HSE06-D3(BJ)//r2SCAN+rVV10 run on amorphous SiO₂ surface with an OH density of 4.1 nm⁻², reaction [C4H10O3P]* + Mo(CO)6 → [C4H10O3P]Mo(CO)5* + CO at a full inhibitor layer of butylphosphonic acid (bound by BuPO3H2 + OH* → PC4H10O3* + H2O; 3.4 per nm²), less one molecule per cell,, A = 1.45 nm² per cell (remark: not checked against measurements; one patch of a glass that a learned potential made; the slab has a lower form) finished: reaction energy (from the separated reactants to the adsorbed products) = -0.16 eV
rev-vdW-DF2 run on dissociation of adsorbed RuF into adsorbed Ru and F on Ru(0001) with 3.9 preadsorbed C atoms per nm², in-plane cell area 1.02 nm² (remark: this method puts whole depositions too far uphill; the search may have missed a lower arrangement of the layer) finished: reaction energy (each species adsorbed separately) = 0.98 eV